At the RPBE//rev-vdW-DF2 level, the reaction CCHCHCHC* → CHCHCHC* + C* on Ru(0001) precovered with 9.8 O per nm² (1.02 nm² cell) (remark: not checked against measurements) shows a reaction energy (each species adsorbed separately) of 1.90 eV. According to DFT (r2SCAN), an O atom (bonded to 2 In and 1 Ga; 3.37 Å from the defect) at an O vacancy (charge 0; the missing O was bonded to 2 In and 1 Ga; nearest metals In at 1.5 Å, Ga at 1.9 Å, Zn at 3.0 Å, In at 3.1 Å and Ga at 3.4 Å) in a-InGaZnO4 (low density, 4.75 g/cc) (remark: not checked against measurements; a learned potential made the glass; includes a lasting rearrangement of the glass; with the core hole its sign may differ) has an initial-state O 1s binding-energy shift (relative to its element's mean in the defect-free film) of -0.07 eV and an initial-state O 1s binding-energy shift (relative to the same atom without the defect) of -0.51 eV. According to DFT (r2SCAN), amorphous In-Ga-Zn oxide (In:Ga:Zn = 1:1:2) (remark: a learned potential made the glass) has an electronic dielectric constant of 4.01 and a density of 5.67 g/cm³. At the harmonic transition-state theory on optB88-vdW//rev-vdW-DF2 level, CH3N(CH)CH2* dissociation into CH3NCH* and CH2* on Cu(111) (remark: the same calculation in rev-vdW-DF2 missed its lab check on barriers) shows a log10 of the forward rate constant in s⁻¹ (200 °C) of -0.6, a log10 of the forward rate constant in s⁻¹ (300 °C) of 1.8, a log10 of the forward rate constant in s⁻¹ (400 °C) of 3.5 and a log10 of the backward rate constant in s⁻¹ (300 °C, per site at unit coverages) of 4.7. According to PBE0-D3(BJ)//ωB97X-D3(BJ), the gas-phase dissociative electron attachment e⁻ + SiI(OMe)2 → Si(OMe)2 + I⁻ (remark: not checked against measurements) has a thermochemical threshold energy at 0 K of -1.43 eV. At the DFT (LDA) level, BaTiO3 (perovskite, 8 f.u. cell, 5 Hf in place of Ti) (one quasi-random cell, stress-free, space group Pm, pseudocubic axes a ≤ b ≤ c, single domain at 0 K and fixed strain) (remark: the same calculation in r2SCAN+rVV10 missed its lab check; the cell is polar, so this may be a frozen ferroelectric's response) shows a lowest principal static permittivity of 46.8, a middle principal static permittivity of 50.9 and a highest principal static permittivity of 67.0. According to HSE06 ΔSCF on r2SCAN geometries, an In atom (neighbours O at 2.17, 2.21, 2.24, 2.25 and 2.26 Å; H at 1.85 Å; nearest metal Ga at 3.20 Å; 1.85 Å from the defect) at an O vacancy holding one H (charge -1; as H on metal; the missing O was bonded to 4 In; nearest metals Ga at 1.7 Å, In at 1.7 Å, In at 1.8 Å, In at 3.2 Å and Zn at 3.6 Å) in amorphous In-Ga-Zn-O (In:Ga:Zn = 4:1:1) (remark: not checked against measurements; a learned potential made the glass; it may ionize in a larger cell; metals trap two of the electrons, and in HSE06 such forms are almost never as stable as charge +1; without the cell's charged background, about 0.2 eV higher per unit of positive charge) has a core-level In 3d binding-energy shift (relative to its element's mean in the defect-free film) of -0.09 eV. At the PBE0-D3(BJ)/SMD//B3LYP-D4 with no outer waters and a literature proton hydration energy level, the deprotonation of [Sn(OH)2(H2O)4]²⁺ in water to give [Sn(OH)3(H2O)3]⁺ and H⁺ (remark: the same calculation in ωB97M-V/SMD missed its lab check; the method's mean absolute error on like measurements is 4.1 log units) shows a pKa at 25 °C of -4.6. At the hybrid DFT (HSE06) level, a tantalum-for-indium substitution in bixbyite In2O3 (ground-state structure at each charge state q) (remark: not checked against measurements) shows a lowest principal value of the elastic dipole (positive if it expands the crystal) (charge +2, Fermi level at the valence band top) of -2.2 eV, a middle principal value of the elastic dipole (positive if it expands the crystal) (charge +2, Fermi level at the valence band top) of -2.0 eV and a highest principal value of the elastic dipole (positive if it expands the crystal) (charge +2, Fermi level at the valence band top) of -1.7 eV. At the optB88-vdW//rev-vdW-DF2 level, AlH3 on the Al-terminated (001) surface of θ-phase CuAl2 (remark: the same calculation in rev-vdW-DF2 missed its lab check) shows an adsorption energy (negative if bound) of -1.92 eV and a formation energy (against Al(s) and H2(g)) of -0.71 eV. At the DFT-PBEsol level, Cu at the Σ9 symmetric tilt grain boundary with [1-10] tilt axis and (221) habit plane in fcc Rh (area per solute atom of 0.87 nm²) (remark: only its sign in r2SCAN was checked against measurements) shows a Rice-Wang change in the work of separation per solute atom (negative if embrittling) (solute at its most stable site on either fracture surface) of -0.57 eV. At the r2SCAN+rVV10 level, one H2O molecule in organosilicate glass (SiCOH) with two methyl groups to three Si (modelled as Si27C18O45H54) (at one cell's bottleneck, centred 2.19 Å from the nearest atom of the undisturbed glass, closest contact H to H 2.23 Å, at the transition state) (remark: the glass is a bond-switching model; a lower path may be missing; the top is approximate, as no saddle converged) shows a harmonic wavenumber of the guest with the glass held still (7th highest mode) of 80 cm-1. According to RPBE on rescaled r2SCAN geometries, hydrogen at an interstitial site in NbN (P-6m2) (lowest-energy site, H coordinated by 3 Nb and 6 N, relative to gas-phase H2) (remark: not checked against measurements) has a solution energy (without zero-point energy) of 0.84 eV and a solution energy (with zero-point energy from r2SCAN) of 1.00 eV. According to DFT-PBEsol, wurtzite GaN alloyed with Mg and Zr at 16.7% and 16.7% of the cation sites, respectively ((0001) film, biaxial strain ε = -2%, one quasi-random cation arrangement in a Ga32Mg8Zr8N48 cell) (remark: not checked against measurements) has a static permittivity perpendicular to c (at fixed strain) of 11.06 and a static permittivity along c (at fixed strain) of 13.14. According to PBE0-D3(BJ), gaseous IrI3 (remark: a ground state's spin is unsure) has a dipole moment of 0.39 D, a HOMO energy of -6.78 eV, a calculated HOMO-LUMO gap of 2.33 eV, a zero-point energy of 4.8 kJ/mol and a standard entropy at 298 K of 401 J/(mol K). At the scalar-relativistic MP2 level, a neutral F atom interacting with a neutral Sb atom in vacuum (zero of energy at infinitely separated atoms, lowest electronic state obtained) (remark: not checked against measurements) shows an interaction energy (1.1 Å apart) of 43.35 eV, an interaction energy (1.2 Å apart) of 23.81 eV, an interaction energy (1.3 Å apart) of 11.85 eV, an interaction energy (1.4 Å apart) of 4.645 eV, an interaction energy (1.5 Å apart) of 0.392 eV and an interaction energy (1.6 Å apart) of -2.041 eV.